DFT results

compound  symmetry  system  functional  result
orthorhombic Hf2VO6  Fdd2, No. 43  -  DFT-PBE  maximum on-site magnetic moment 0.79 Bohr magnetons; Js 0.10 T; absolute DOS spin polarization at EF 100 %; min(E_non-FM) − EFM 5 meV per magnetic atom
orthorhombic RbTbCdTe3  Cmcm, No. 63  -  DFT (r2SCAN)  ΔHf -1.29 eV atom⁻¹
1T-Sc2CCl2  P-3m1  scheme: MBD-FI, parts: layers  HSE06 without dispersion (on r2SCAN+rVV10's structures)  exfoliation energy E_exf at the HSE06 level with no vdW term -2.9 meV/Å²
orthorhombic CsMgFeSe3  Cmcm, No. 63  -  r2SCAN+rVV10  calculated density 4.48 g/cm3; E_coh 3.69 eV atom⁻¹